Simulation summary

RuB (ruthenium monoboride) in P-6m2 by PBEsol → basal-plane ρλ 8.096 10⁻¹⁶ Ω m², ρλ along the c-axis 24.86 10⁻¹⁶ Ω m²
intermetallic MoGa2Al in I4/mmm by PBEsol → basal-plane ρλ 12.10 10⁻¹⁶ Ω m², ρλ along the c-axis 7.821 10⁻¹⁶ Ω m²